Calculations on the Sb_Zn defect (next to 4 Te) in ordered Hg0.5Zn0.5S0.25Te0.75 [Cm, No. 8] (1/8 substitution) with SG4 (remark: doubtful: it includes the strain energy of another functional's geometry) yield a substitution energy of 2.22 eV.

Calculations on the I_S defect (site 3 of 7) in TaW3S7Te [P1, No. 1] (1/14 substitution) with mBEEF (remark: doubtful: it includes the strain energy of another functional's geometry) yield a substitution energy of 0.92 eV.

With BEEF-vdW, we obtain for the In_Ti defect (site 1 of 2) in D024 TiPt3 (1/8 substitution) (remark: doubtful: it includes the strain energy of another functional's geometry) a substitution energy of 2.23 eV.

Calculations on Se substituting for O (next to 2 Al and 2 Mg) in MgAl2O4 [Cmcm] (1 in 40) with DFT (LDA) (remark: doubtful: it includes the strain energy of another functional's geometry) yield a substitution energy of 8.64 eV.